Simulation summary

compound	space group	system	functional	remark	result
Cl/Si$_{0.5}$Ge$_{0.5}$(100)-(2×1) at a coverage of 1 Cl per dimer atom	-	one impact of a neutral 50 eV Ar atom, incident at 75° from the normal, on a line that passes 1.96 Å from Cl 2.0 Å above the top and 1.78 Å from Cl 1.9 Å above the top, slab at 0 K	r²SCAN molecular dynamics	not checked against measurements; one trajectory, not a mean	number of ruptured substrate bonds in the final configuration 0.00
a-Si$_3$N$_4$ with NH$_2$ and NH surface densities of 4.3 and 4.3 nm⁻²	-	band of the rock of NH2 bonded to Si (mixed with the motion of the slab's own bonds; Si-N stretch of NH2 bonded to Si; the lower in wavenumber of 2 such; 4 modes per cell) at the reacting site before the step N-H* + HfCl4 → N-HfCl3* + HCl, 1.2 nm² cell	PBEsol	not checked against measurements; one small patch, and a learned potential made the glass; rough, from few k-points	per-cell infrared absorption intensity summed over x and y in the surface plane 1300 km/mol
Si_Zn-doped Zn$_2$SnO$_4$ (P$_{4122}$) at 12.5% site fraction, 3.1×10²¹ Si/cm³	-	periodic array of neutral dopants, site beside 4 O, at the undoped r2SCAN lattice, site symmetry 1, no spin-orbit coupling	HSE06 on r²SCAN geometries	not checked against measurements; the host is distorted throughout the cell	theoretical in-gap impurity band centroid above the valence band edge 2.76 eV; theoretical E$_{bottom}$(in-gap impurity band) − E$_V$ 1.83 eV; theoretical upper edge of the dopant-induced band in the gap with respect to the valence-band maximum 3.00 eV; in-gap impurity band filling 100 %; Si site-projected character of the impurity band (IB) within the bandgap 2 %; contribution of the atoms neighboring Si to the in-gap impurity band 17 %
wurtzite AlN	P63mc	Sb on N's site, charge +3, spin 3/2, about C3v symmetry, nucleus: Sb with 4 Al at 2.54 to 2.55 Å, part of the defect and with the most spin	DD-PBE0 on HSE06 geometries	the ground state is unsure; the isotropic part lacks core polarization	A$_{iso}$(¹²¹Sb) 33.1 MHz; ¹²¹Sb dipolar hyperfine coupling T (A∥ = a$_{iso}$ + 2T) -8.68 MHz